Cs2ZnGeTe4 [I-42m] by DFT-PBEsol -> harmonic mean of the directional hole effective masses 0.455 m_0, modulus of rigidity (Hill average) 8.57 GPa, isotropic Young's modulus in the Voigt–Reuss–Hill (VRH) scheme 22.23 GPa, c11 29.94 GPa, c12 11.83 GPa
Cd2Zn3Se4Te [Imm2] by DFT (r2SCAN) (remark: doubtful) -> harmonic mean of the directional hole effective masses 0.297 m_0
NaLaAuAs [F-43m] by DFT (r2SCAN) -> harmonic mean of the directional hole effective masses 0.491 m_0
MgZrTiO5 [Cmc21] by DFT (LDA) -> harmonic mean of the directional hole effective masses 1.110 m_0, energy of mixing ΔE_mix (reference states: MgTi2O5 and MgZr2O5, both in space group Cmcm) 15.47 meV atom⁻¹
In2AlGaSe4 [Cm] by DFT-PBEsol -> harmonic mean of the directional hole effective masses 0.486 m_0, modulus of rigidity (Hill average) 14.95 GPa, isotropic Young's modulus in the Voigt–Reuss–Hill (VRH) scheme 37.26 GPa, highest Gamma-point phonon wavenumber of the calculated cell 386.3 1/cm, energy of mixing ΔE_mix (reference states: InAlSe2 and InGaSe2, both in space group Cm) 0.680 meV atom⁻¹, ν_VRH 0.246
La3H2FCl6 [Cm] by r2SCAN+rVV10 (remark: doubtful) -> harmonic mean of the directional hole effective masses 4.478 m_0
CuGa3P2Te2 [P-4m2] by WC (remark: doubtful: the gap is so narrow that the bands may be inverted) -> harmonic mean of the directional hole effective masses 0.122 m_0
CuAg2C3N3S3 [Cm] by DFT-PBEsol -> harmonic mean of the directional hole effective masses 0.690 m_0, modulus of rigidity (Hill average) 9.62 GPa, isotropic Young's modulus in the Voigt–Reuss–Hill (VRH) scheme 26.70 GPa, highest Gamma-point phonon wavenumber of the calculated cell 2165 1/cm, energy of mixing ΔE_mix (reference states: CuCNS and AgCNS, both in space group R3m) 3.326 meV atom⁻¹, ν_VRH 0.387
Li2MgZnAs2 [P-4m2] by BLYP -> harmonic mean of the directional hole effective masses 0.174 m_0, modulus of rigidity (Hill average) 39.01 GPa, isotropic Young's modulus in the Voigt–Reuss–Hill (VRH) scheme 92.98 GPa, c11 100.9 GPa, c12 24.28 GPa
K2MgBrClI2 [Immm] by TASK -> harmonic mean of the directional hole effective masses 1.499 m_0
MgGeSe2 [P-3m1] by DFT (r2SCAN) -> harmonic mean of the directional hole effective masses 0.757 m_0
K2Na2SeTe [P4mm] by DFT-PBEsol (remark: doubtful) -> harmonic mean of the directional hole effective masses 0.723 m_0
CsKScInCl6 [R3] by DFT-PBEsol (remark: doubtful) -> harmonic mean of the directional hole effective masses 0.935 m_0
Mg2Al3GaO8 [Cm] by DFT (r2SCAN) (remark: doubtful) -> harmonic mean of the directional hole effective masses 1.347 m_0
LiHgSeI [R3m] by DFT (r2SCAN) -> harmonic mean of the directional hole effective masses 0.141 m_0
Ca2MgPAs [Cmc2_1] by DFT (LDA) -> harmonic mean of the directional hole effective masses 3.068 m_0
ScAuO2 [R-3m] by DFT (r2SCAN) -> harmonic mean of the directional hole effective masses 0.414 m_0
Ca3Zn3BiP2H3 [R3] by M11-L -> harmonic mean of the directional hole effective masses 0.517 m_0
Al4Se3S3 [Cm] by r2SCAN+D4 (remark: doubtful) -> harmonic mean of the directional hole effective masses 0.678 m_0
KLiSnS2 [C2/m] by MN15-L -> harmonic mean of the directional hole effective masses 1.817 m_0
CaMg3P2N6 [P1] by optB86b-vdW -> harmonic mean of the directional hole effective masses 1.341 m_0
NaGeAs [P63mc] by DFT (r2SCAN) -> harmonic mean of the directional hole effective masses 0.354 m_0
YAgSSe [R-3m] by optB88-vdW -> harmonic mean of the directional hole effective masses 1.063 m_0
Ba2GaO3Cl [P4/nmm] by BEEF-vdW -> harmonic mean of the directional hole effective masses 1.734 m_0
Ba3Ga2WO9 [P-3m1] by DFT (r2SCAN) (remark: doubtful) -> harmonic mean of the directional hole effective masses 1.286 m_0
MgHfSiO5 [C2/c] by optB86b-vdW+U (remark: doubtful) -> harmonic mean of the directional hole effective masses 3.021 m_0
GaB3N4 [P-43m] by DFT (r2SCAN) -> harmonic mean of the directional hole effective masses 0.641 m_0, highest Gamma-point phonon wavenumber of the calculated cell 1035 1/cm, energy of mixing ΔE_mix (reference states: BN and GaN, both in space group F-43m) 347.3 meV atom⁻¹
K4InI5 [I4/m] by GAM -> harmonic mean of the directional hole effective masses 0.746 m_0
CuNO3 [R-3c] by optB88-vdW (remark: doubtful: the gap is so narrow that the bands may be inverted) -> harmonic mean of the directional hole effective masses 1.828 m_0
Ba4SrN2S2 [C2/m] by DFT (r2SCAN) -> harmonic mean of the directional hole effective masses 1.694 m_0, highest Gamma-point phonon wavenumber of the calculated cell 349.4 1/cm, energy of mixing ΔE_mix (reference states: Sr5N2S2 and Ba5N2S2, both in space group C2/m) 12.11 meV atom⁻¹
Hg2ZnSeTe2 [Imm2] by SOGGA11 -> harmonic mean of the directional hole effective masses 0.124 m_0
MgZnAsI [R-3m] by rVV10 -> harmonic mean of the directional hole effective masses 0.207 m_0, modulus of rigidity (Hill average) 15.21 GPa, isotropic Young's modulus in the Voigt–Reuss–Hill (VRH) scheme 39.48 GPa, c11 76.95 GPa, c12 30.30 GPa